{"formula": "In at the Ru(0001)/TiN(111) coincidence interface with Ti-terminated TiN", "case": "solute at its lowest-energy site, one per 1.01 nm², with TiN strained 0.3% and 0.3% to fit a 16:13 surface-cell match at 13.9° rotation", "xc": "DFT-r2SCAN", "remark": "an idealized interface, with no sites tried inside the TiN", "nearest Ru neighbor distance of the In solute [Å]": 2.72, "nearest Ti neighbor distance of the In solute [Å]": 2.78, "nearest N neighbor distance of the In solute [Å]": 3.65, "Bader charge of solute In [e]": 0.09, "atomic magnetic moment of the In solute, Hirshfeld partitioning [Bohr magnetons]": 0.00, "In solute Voronoi volume [Å^3]": 15.5}
{"formula": "zircon-type ZrSiO4", "case": "As_i, optimal growth conditions for doping, As at 0 eV on a chemical-potential scale where the pure element is 0", "xc": "r2SCAN with HSE06 band edges", "remark": "a lower state may be missing; not checked against measurements", "ΔE_f(q = +2) with the Fermi energy at the VBM [eV]": 1.07, "ΔE_f(q = +1) with the Fermi energy at the VBM [eV]": 4.36, "ΔE_f(q = 0) with the Fermi energy at the VBM [eV]": 8.37, "ΔE_f(q = -1) with the Fermi energy at the VBM [eV]": 12.30, "ΔE_f(q = -2) with the Fermi energy at the VBM [eV]": 17.59, "ΔE_f(q = -3) with the Fermi energy at the VBM [eV]": 22.36}
{"formula": "film of SiO2 on (110) Si0.75Ge0.25 fully strained to Si", "case": "added P atom (bonded to 2 O at 1.61 to 1.62 Å and 1 Si at 2.34 Å; 1.5 Å into the amorphous SiO2 from the interface) at a Si dangling bond (backed by two O and one Si) with P in place of the Si (charge 0; 1.5 Å into the amorphous SiO2 from the interface) in a stack", "xc": "DFT-HSE06", "remark": "one small model of the interface", "ground-state IAO charge of P [e]": 0.93}
{"formula": "Al2Pt", "sg": "Fm-3m, cubic", "case": "migration of the B interstitial, host Pt pushed off its site and replaced by B in the relaxed initial state", "xc": "PBEsol + harmonic transition-state theory on rescaled r2SCAN geometries and vibrations", "remark": "not checked against measurements; the lowest interstitial has a host atom off its site, which may take a high barrier to reach; in the undisturbed crystal it would dissolve less, bind to vacancies much more strongly and perhaps move faster; reaching this path from the most stable site may cost more", "log₁₀ D (D in m²/s) at 100 °C": -27.6, "log₁₀ D (D in m²/s) at 400 °C": -18.2, "log₁₀ D (D in m²/s) at 800 °C": -13.9, "effective activation energy of diffusivity, −k_B d(ln D)/d(1/T), at 400 °C [eV]": 1.56, "base-10 logarithm of the Arrhenius prefactor for diffusion in m²/s at 400 °C": -6.5}
{"formula": "hydroxylated anatase TiO2(001) surface (4.7 terminal OH/nm²)", "case": "N atom (in C8H25N4Ti; bonded to 2 C and Ti; accepting an H bond from O; one of 3 alike) of reacted Ti(NMe2)4 (turned into C8H25N4Ti (with H from the slab, on O)), 0.78 nm⁻² coverage", "xc": "HSE06 ΔSCF on r2SCAN+rVV10 geometries", "remark": "its lab check passed, but had no case like this; the real surface's full reconstruction is left out; other products may be lower", "BE(N 1s) relative to E_vac of the surface prior to adsorption (single-line experimental calibration) [eV]": 403.52}
{"formula": "reaction 2 Ni(iPr-amd)2(g) + 6 Al(CH3)2Cl(g) → Ni2Al3(s) + 3 Al(CH3)Cl2(g) + 2 HiPr-amd(g) + 2 CH3CHCH2(g) + 2 CH3CCH(g) + 2 CH3CN(g) + 7/2 C2H2(g) + 2 HCN(g) + 12 H2(g)", "case": "HiPr-amd: N,N'-diisopropylacetamidine, iPr-amd: N,N'-diisopropylacetamidinate", "xc": "ωB97M(2) with measured sublimation enthalpies and rev-vdW-DF2's formation energy of the solid", "remark": "the same calculation in ωB97M-V missed its lab check", "ΔH(298 K) of reaction [eV]": 16.82}
{"formula": "dissociative electron ionisation of an isolated BCl2(NiPr2) molecule into BCl(NiPr2)⁺, atomic chlorine and 2 outgoing electrons", "xc": "B2GP-PLYP-D3(BJ)//ωB97X-D3(BJ)", "remark": "not checked against measurements", "0 K thermochemical limit for the reaction [eV]": 10.84}
{"formula": "a-Si3N4 with 4.3 NH2/nm² and 4.3 NH/nm²", "case": "O atom (in C11H20O2; bonded to H and C; donating an H bond to O) of reacted 2,2,6,6-tetramethyl-3,5-heptanedione (enol) (inserted into a surface Si-N bond), 0.43 nm⁻² coverage", "xc": "PBEsol ΔSCF on r2SCAN+rVV10 geometries", "remark": "its lab check passed, but had no case like this; one small patch, and a learned potential made the glass; the surface is metastable, as it has a lower form; other products may be lower", "BE(O 1s) relative to E_vac of the surface prior to adsorption (single-line experimental calibration) [eV]": 536.80}
{"formula": "Ga-Zn-O in the amorphous phase (Ga:Zn at. ratio 5:1)", "case": "O atom (bonded to 3 Ga; 3.43 Å from the defect) at interstitial H (charge +1; as a hydroxyl; nearest metals Ga at 2.4 Å, Ga at 2.4 Å, Ga at 2.8 Å, Zn at 2.9 Å and Ga at 3.0 Å)", "xc": "HSE06 on r2SCAN geometries", "remark": "such values missed their lab check; a learned potential made the glass", "oxygen-17 quadrupolar coupling C_Q [MHz]": 6.43}
{"formula": "hydroxylated wurtzite ZnO(0001) with 5.6 bridging OH/nm²", "case": "reaction OH* + EtSH → SEt* + H2O (surface group's replacement), surface supercell of 1.08 nm²", "xc": "RPBE//r2SCAN+rVV10", "remark": "not checked against measurements; a higher saddle may lie on the way; the polar slab has an unscreened field; the product isn't quite the equation's; the saddle covers only a later part of the step; the saddle covers only part of the step", "reverse activation energy from the adsorbed products [eV]": 0.02}
{"formula": "hydrogen-passivated Si0.5Ge0.5(100)-2×1 surface with a single H bonded to every dimer atom", "case": "etch step (*Si)SiH3 + *Ge-H → *Si-*Ge + SiH4(g) (SiH4 leaving, with a neighbour's H; once the site has reacted with 2 H2), Si site with initial bond lengths Si–H 1.48, 1.49, 1.49 Å and Si–Si 2.35 Å, 2.35 Å bond cleaved, 1.22 nm² cell", "xc": "transition-state theory on r2SCAN+rVV10", "remark": "this method missed its lab check on barriers; a lower path may exist; one random arrangement of the alloy", "log₁₀ k at 25 °C (barrier crossing, k in s⁻¹)": -19.7, "log₁₀ k at 250 °C (barrier crossing, k in s⁻¹)": -5.0, "log₁₀ k at 600 °C (barrier crossing, k in s⁻¹)": 2.8}
{"formula": "tetragonal SrTiO3(001) with TiO2 termination, initially bare, after uptake of 14.9 HCl/nm²", "case": "cell area 1.21 nm²", "xc": "r2SCAN+rVV10", "remark": "a rebuilt layer, which a real surface needn't reach", "q_Cl from Bader charge analysis, averaged over added Cl with 1 Ti in the first coordination shell [e]": -0.62, "d_Cl-Ti (avg.), added Cl bound to 1 Ti [Å]": 2.355}
{"formula": "sapphire (Al2O3)", "case": "C_Al-Y_Al pair, charge 0, spin 1/2, about C1 symmetry, nucleus: Al with 6 O at 1.78 to 2.18 Å, 3.16 Å from the atom with the most spin, mean of 2 alike", "xc": "DD-PBE0 on HSE06 geometries", "remark": "the sign means little, as η is near 1", "²⁷Al nuclear quadrupole coupling constant (NQCC) [MHz]": -8.50}
{"formula": "diamond (C)", "case": "O_C-S_C pair, charge +1, spin 1/2, about Cs symmetry, nucleus: S with 3 C at 1.68 to 1.72 Å, part of the defect, 2.71 Å from the atom with the most spin", "xc": "DFT-HSE06", "e²Qq/h of ³³S [MHz]": 43.2, "η_Q": 0.07, "N↑ − N↓ in the atom's Voronoi cell [electrons]": 0.020, "s contribution to the site's PAW-sphere spin magnetisation [electrons]": 0.005, "integrated p spin density inside the atomic PAW sphere [electrons]": 0.007, "d-orbital spin population in the atom's PAW sphere [electrons]": 0.004}
{"formula": "Ge (Fd-3m) with O on 1.56% of the Ge sites (6.8×10²⁰ cm⁻³)", "case": "periodic array of neutral dopants, at the undoped r2SCAN lattice, site symmetry mm2, no spin-orbit coupling, conduction band edge taken at L", "xc": "HSE06 on r2SCAN geometries", "remark": "not checked against measurements; another form is close in energy, and other methods may prefer it", "Γ-valley energy relative to the conduction band minimum in the undoped host [eV]": -0.043, "Δ(E_Γ − E_c) of the Γ conduction valley on doping [eV]": -0.012, "position of the conduction band's Δ minimum (k = 0.81 ΓX) with respect to E_c before doping [eV]": 0.323, "energy shift upon doping of the conduction valley at 0.81 of the Γ–X distance, measured from the band edge [eV]": -0.083}
{"formula": "Co(0001) (clean surface)", "case": "surface Co atom (bonded to 9 Co, and to N of the adsorbate; 0.3 Å above the adsorbate-free surface's top heavy atom) beside intact adsorbed NMe3, 1.19 nm⁻² coverage", "xc": "PBEsol ΔSCF on r2SCAN+rVV10 geometries", "remark": "its lab check passed, but had no case like this; about the mean of a spin-split line", "ΔBE(Co 2p3/2) vs. the substrate peak [eV]": -0.15}